{"compound": "orthorhombic Sr2Cu2O5", "space_group": "Pbam", "method": "DFT-r2SCAN", "width of the energy window where the principal components of Re ε differ in sign [eV]": 0.00, "CIE 1976 a,b chroma": 3, "CIELAB L*": 75, "a* (+ red, − green)": -2, "color coordinate b*": -1, "solar absorptance αs (flat surface) [%]": 53}
{"compound": "rhombohedral Li2PdH", "space_group": "R-3m", "method": "phonons alone in r²SCAN, at 300 K", "electron λ_mfp (300 K, r2SCAN) [nm]": 36.7}
{"compound": "KPb2Ta3O10", "space_group": "P4/mmm", "method": "DFT-r2SCAN", "electron effective mass m* [m_0]": 0.46}
{"compound": "antiperovskite Ti3InC", "space_group": "Pm-3m", "method": "anisotropic Eliashberg theory in r²SCAN", "r2SCAN superconducting critical temperature from the anisotropic Eliashberg equations [K]": 0.0}
{"compound": "monoclinic RhSiS", "space_group": "P21/c", "method": "DFT-r2SCAN", "mean atomic volume [Å^3/atom]": 15.6}
{"compound": "tetragonal Ba4AsNTe", "space_group": "I4mm", "method": "r²SCAN+rVV10", "min ω_opt(Γ) [1/cm]": 14, "maximum zone-center phonon frequency without the nonanalytic correction [1/cm]": 365}
{"compound": "orthorhombic CuZn2Ga", "space_group": "Pnma", "method": "DFT-r2SCAN", "D_calc [g cm⁻³]": 7.90, "decomposition energy ΔEd (compound minus competing phases) [meV atom⁻¹]": 73, "cohesive energy (E_coh) [eV/atom]": 2.42, "DOS(EF) [per eV per atom]": 0.22}
{"compound": "tetragonal Sb4O5", "space_group": "I-4m2", "method": "r²SCAN with independent particles and HSE06's gap, at 589 nm", "optical birefringence at λ = 589 nm (provided ħω is below the direct bandgap)": 0.012, "refractive index n at 589 nm (below the direct band gap)": 2.27}